When gaseous SnF2 (name: tin difluoride) is calculated with binary-encounter-Bethe (BEB) theory on G0W0 levels//ωB97X-D3(BJ) (remark: not checked against measurements), the total electron-impact ionization cross section at 100 eV is 5.93 Å², the total electron-impact ionization cross section at 200 eV is 5.09 Å², the total electron-impact ionization cross section at 500 eV is 3.21 Å² and the total electron-impact ionization cross section at 1000 eV is 2.00 Å².
When gaseous POF2 (name: difluorooxophosphorus) is calculated with binary-encounter-Bethe (BEB) theory on G0W0 levels//ωB97X-D3(BJ) (remark: not checked against measurements), the total electron-impact ionization cross section at 100 eV is 6.25 Å², the total electron-impact ionization cross section at 200 eV is 5.58 Å², the total electron-impact ionization cross section at 500 eV is 3.61 Å² and the total electron-impact ionization cross section at 1000 eV is 2.28 Å².
When gaseous MgCl(NCO) (name: chloro(isocyanato)magnesium) is calculated with binary-encounter-Bethe (BEB) theory on G0W0 levels//ωB97X-D3(BJ) (remark: not checked against measurements), the total electron-impact ionization cross section at 100 eV is 10.3 Å², the total electron-impact ionization cross section at 200 eV is 8.18 Å², the total electron-impact ionization cross section at 500 eV is 4.83 Å² and the total electron-impact ionization cross section at 1000 eV is 2.93 Å².
We ran binary-encounter-Bethe (BEB) theory on G0W0 levels//ωB97X-D3(BJ) on gaseous MoO2Cl(OiPr) (name: chloro(isopropoxo)dioxomolybdenum) (remark: not checked against measurements) and found that its total electron-impact ionization cross section at 100 eV is 20.1 Å², its total electron-impact ionization cross section at 200 eV is 16.6 Å², its total electron-impact ionization cross section at 500 eV is 10.0 Å² and its total electron-impact ionization cross section at 1000 eV is 6.13 Å².
When gaseous BEt2Cl (name: chlorodiethylborane) is calculated with binary-encounter-Bethe (BEB) theory on G0W0 levels//ωB97X-D3(BJ) (remark: not checked against measurements), the total electron-impact ionization cross section at 100 eV is 16.8 Å², the total electron-impact ionization cross section at 200 eV is 13.1 Å², the total electron-impact ionization cross section at 500 eV is 7.55 Å² and the total electron-impact ionization cross section at 1000 eV is 4.55 Å².
We ran binary-encounter-Bethe (BEB) theory on G0W0 levels//ωB97X-D3(BJ) on gaseous GaCl2I (name: dichloroiodogallium) (remark: not checked against measurements) and found that its total electron-impact ionization cross section at 100 eV is 13.5 Å², its total electron-impact ionization cross section at 200 eV is 10.5 Å², its total electron-impact ionization cross section at 500 eV is 6.20 Å² and its total electron-impact ionization cross section at 1000 eV is 3.81 Å².
When gaseous GeMe2Br2 (name: dibromodimethylgermane) is calculated with binary-encounter-Bethe (BEB) theory on G0W0 levels//ωB97X-D3(BJ) (remark: not checked against measurements), the total electron-impact ionization cross section at 100 eV is 17.2 Å², the total electron-impact ionization cross section at 200 eV is 12.9 Å², the total electron-impact ionization cross section at 500 eV is 7.27 Å² and the total electron-impact ionization cross section at 1000 eV is 4.32 Å².
We ran binary-encounter-Bethe (BEB) theory on G0W0 levels//ωB97X-D3(BJ) on gaseous ZnEtBr (name: bromo(ethyl)zinc) (remark: not checked against measurements) and found that its total electron-impact ionization cross section at 100 eV is 12.8 Å², its total electron-impact ionization cross section at 200 eV is 10.4 Å², its total electron-impact ionization cross section at 500 eV is 6.33 Å² and its total electron-impact ionization cross section at 1000 eV is 3.95 Å².
We ran binary-encounter-Bethe (BEB) theory on G0W0 levels//ωB97X-D3(BJ) on gaseous CrO2H(NMe2) (name: (dimethylamido)hydridodioxochromium) (remark: not checked against measurements) and found that its total electron-impact ionization cross section at 100 eV is 14.8 Å², its total electron-impact ionization cross section at 200 eV is 12.4 Å², its total electron-impact ionization cross section at 500 eV is 7.67 Å² and its total electron-impact ionization cross section at 1000 eV is 4.75 Å².
When gaseous SiH3OO (name: silylperoxyl radical) is calculated with binary-encounter-Bethe (BEB) theory on G0W0 levels//ωB97X-D3(BJ) (remark: not checked against measurements), the total electron-impact ionization cross section at 100 eV is 7.00 Å², the total electron-impact ionization cross section at 200 eV is 5.75 Å², the total electron-impact ionization cross section at 500 eV is 3.47 Å² and the total electron-impact ionization cross section at 1000 eV is 2.13 Å².
We ran binary-encounter-Bethe (BEB) theory on G0W0 levels//ωB97X-D3(BJ) on gaseous SnClBr3 (name: tribromochlorotin) (remark: not checked against measurements) and found that its total electron-impact ionization cross section at 100 eV is 17.8 Å², its total electron-impact ionization cross section at 200 eV is 13.2 Å², its total electron-impact ionization cross section at 500 eV is 7.37 Å² and its total electron-impact ionization cross section at 1000 eV is 4.36 Å².
When gaseous PtF2 (name: platinum difluoride) is calculated with binary-encounter-Bethe (BEB) theory on G0W0 levels//ωB97X-D3(BJ) (remark: not checked against measurements), the total electron-impact ionization cross section at 100 eV is 7.94 Å², the total electron-impact ionization cross section at 200 eV is 6.98 Å², the total electron-impact ionization cross section at 500 eV is 4.49 Å² and the total electron-impact ionization cross section at 1000 eV is 2.82 Å².